Computed values

[HSE06 hybrid DFT] InGaNAs (space group R3m, #160), (0001)-plane biaxial strain: -2%: mean atomic volume = 18.5 Å^3/atom
[PET-MAD-S 1.6 (machine-learned potential)] ordered Na0.5Li0.5SnBr3 (space group R3, #146): E_f = -1.30 eV per atom
[DFT (PBEsol)] Mg3AlGaO6 (space group R3m, #160): c33 = 257.6 GPa, c44 = 52.20 GPa, polycrystalline Poisson's ratio ν (Hill average) = 0.358, longitudinal sound velocity v_l (polycrystalline) = 7.733 km/s, transverse acoustic velocity v_T in polycrystalline form = 3.638 km/s, Debye temperature from elastic wave velocities = 550.2 K
[r2SCAN meta-GGA] AgBiF4 (space group I41/amd, #141), (001)-plane biaxial strain: +2.4% (remark: without LO-TO splitting): ω_max(Γ) = 415 cm^-1